First-principles data

1. monoclinic ZrO$_2$ [P2$_1$/c], missing zirconium atom, charge -1, spin 1/2, about C1 symmetry, nucleus: O with 2 Zr at 1.92 to 1.97 Å, 2.57 Å from the atom with the most spin: DD-PBE0 on HSE06 geometries (remark: the state is in doubt) ¹⁷O hyperfine coupling (A$_{xx}$ + A$_{yy}$ + A$_{zz}$)/3 -4.17 MHz, ¹⁷O axial hyperfine parameter b with A∥ = a + 2b -3.46 MHz, eQV_zz/h at the ¹⁷O nucleus 1.30 MHz, site spin magnetisation (Voronoi-cell integration) 0.019 electrons
2. monoclinic HfO$_2$ [P2$_1$/c], pair made of a missing oxygen atom and a substitutional yttrium impurity at the hafnium site, charge 0, spin 1/2, on the O site with 3 Hf at a mean 2.08 Å, about C1 symmetry, nucleus: O with 3 Hf at 2.10 to 2.26 Å and 1 Y at 2.29 Å, 4.5 Å from the atom with the most spin: DD-PBE0 on HSE06 geometries ¹⁷O hyperfine coupling (A$_{xx}$ + A$_{yy}$ + A$_{zz}$)/3 -7.52 MHz, ¹⁷O axial hyperfine parameter b with A∥ = a + 2b -3.19 MHz, eQV_zz/h at the ¹⁷O nucleus 1.70 MHz, site spin magnetisation (Voronoi-cell integration) 0.045 electrons
3. hafnium zirconium oxide (HfZrO$_4$) [Pc], pair made of a missing oxygen atom and a substitutional nitrogen impurity at the oxygen site, polar orthorhombic phase, Hf and Zr in alternate (001) planes, charge 0, spin 1/2, on the O site with 1 Hf and 2 Zr at a mean 2.11 Å and the O site with 2 Hf and 2 Zr at a mean 2.19 Å, about C1 symmetry, nucleus: O with 2 Hf at 2.04 to 2.13 Å and 1 Zr at 2.16 Å, 3.19 Å from the atom with the most spin: r2SCAN on HSE06 geometries (remark: in a test radical the isotropic part was over 25% off the all-electron value) ¹⁷O hyperfine coupling (A$_{xx}$ + A$_{yy}$ + A$_{zz}$)/3 -14.5 MHz, ¹⁷O axial hyperfine parameter b with A∥ = a + 2b -4.15 MHz
4. α-Al2O3 [R-3c], interstitial Al, charge -2, spin 1/2, about C3 symmetry, nucleus: O with 4 Al at 1.83 to 2.00 Å, 2.75 Å from the atom with the most spin, mean of 3 alike: r2SCAN on HSE06 geometries (remark: the state is in doubt; in a test radical the isotropic part was over 25% off the all-electron value) ¹⁷O hyperfine coupling (A$_{xx}$ + A$_{yy}$ + A$_{zz}$)/3 -2.39 MHz, ¹⁷O axial hyperfine parameter b with A∥ = a + 2b -0.62 MHz
5. α-quartz SiO2 [P3221], vacancy of Si next to interstitial H, charge -2, spin 1/2, about C1 symmetry, nucleus: O with 2 Si at 1.58 to 1.87 Å, 2.3 Å from the atom with the most spin: r2SCAN on HSE06 geometries (remark: in a test radical the isotropic part was over 25% off the all-electron value) ¹⁷O hyperfine coupling (A$_{xx}$ + A$_{yy}$ + A$_{zz}$)/3 -66.9 MHz, ¹⁷O axial hyperfine parameter b with A∥ = a + 2b -14.1 MHz
6. wurtzite ZnO [P63mc], Ga on Zn's site next to a vacancy of Zn, charge 0, spin 1/2, about C1 symmetry, nucleus: O with 4 Zn at 1.96 to 1.99 Å, 3.01 Å from the atom with the most spin, the lower in isotropic coupling's size of 2 such: r2SCAN on HSE06 geometries (remark: in a test radical the isotropic part was over 25% off the all-electron value) ¹⁷O hyperfine coupling (A$_{xx}$ + A$_{yy}$ + A$_{zz}$)/3 -4.49 MHz, ¹⁷O axial hyperfine parameter b with A∥ = a + 2b -7.16 MHz
7. zircon-type HfSiO$_4$, pair made of a missing silicon atom and a missing oxygen atom, charge -1, spin 1/2, about C1 symmetry, nucleus: O with 2 Hf at 2.05 to 2.13 Å and 1 O at 2.22 Å, with the most spin: HSE06 (remark: this charge is never the stable one) ¹⁷O hyperfine coupling (A$_{xx}$ + A$_{yy}$ + A$_{zz}$)/3 -62.5 MHz, ¹⁷O axial hyperfine parameter b with A∥ = a + 2b -130 MHz, eQV_zz/h at the ¹⁷O nucleus -14.8 MHz, quadrupole asymmetry parameter 0.26, site spin magnetisation (Voronoi-cell integration) 0.869 electrons, net s-electron spin within the atom's projector augmented-wave sphere 0.014 electrons
8. c-In$_2$O$_3$, substitutional sulfur impurity at the oxygen site, charge +3, spin 1/2, about C1 symmetry, nucleus: O with 4 In at 2.07 to 2.31 Å, 3.26 Å from the atom with the most spin: r2SCAN on HSE06 geometries (remark: this charge is never the stable one; in a test radical the isotropic part was over 25% off the all-electron value) ¹⁷O hyperfine coupling (A$_{xx}$ + A$_{yy}$ + A$_{zz}$)/3 -7.23 MHz, ¹⁷O axial hyperfine parameter b with A∥ = a + 2b -9.54 MHz